## clean Ru(0001) surface, reaction Ru(cymene)(chd) → Ru(cymene)* + chd* (Ru(cymene)(chd) = (1,3-cyclohexadiene)(p-cymene)ruthenium) at a full inhibitor layer of bis(dimethylamino)dimethylsilane (bound by SiMe2(NMe2)2 → SiC6H17N2* + ½ H2; 1.9 per nm²), 1.57 nm² supercell
rev-vdW-DF2//r2SCAN+rVV10 results
remark: not checked against measurements; the inhibitors move aside, over an unknown barrier; the top may be a constrained point on the way into the layer
transition-state energy relative to the separated reactants: 4.10 eV
ΔE_TS = E_TS(with inhibitor) − E_TS(without inhibitor), best site on each surface: 6.31 eV

## porous organosilicate glass (SiCOH) with two methyl groups to three Si (modelled as Si27C18O45H54), reaction Si-CH3 + NH3 → Si-NH2 + CH4 of one molecule with one Si-CH3 bond, at one 1.84 Å bond picked as typical, with the attacked Si bonded to 3 O and 1 C, and the leaving C to 3 H and 1 Si at angles of 111°, 111° and 112° to the bond
r2SCAN on r2SCAN+rVV10 geometries results
remark: barely checked against measurements; the glass is a bond-switching model; probably about 0.2 eV too low, to judge by coupled cluster on molecules
transition-state energy relative to the gas-phase molecule and pristine glass: 2.39 eV
E_TS − E(lowest state of the molecule beside the bond): 2.53 eV